Simulation summary

We ran PET-OMat-S (machine-learned potential) on the (110) surface of cubic ZrPtIn (F-43m, no. 216) (4.5 Å thick) and found that its surface energy γ is 1.27 J m⁻².
When the point defect Ca_Cu (site 1 of 2) in famatinite-type Cu3AsSe4 (substituted fraction x = 1/12) is calculated with BEEF-vdW, the DOS near EF (about ±0.4 eV) is 0.386 states/eV per atom.
We ran PET-OMat-S+D3(BJ) (machine-learned potential) on the point defect V_In^{0} (site 2 of 2) in monoclinic InAl2Sb3 (Pm, no. 6) (24-atom supercell, elemental reference states) and found that its energy of formation is 2.25 eV.
When the point defect Pb_Cu in tetragonal AgCuInGaSe4 (I-4, no. 82) (substituted fraction x = 1/4) is calculated with r²SCAN+rVV10+SOC (remark: doubtful: it includes the strain energy of another functional's geometry), the substitutional energy is 1.55 eV.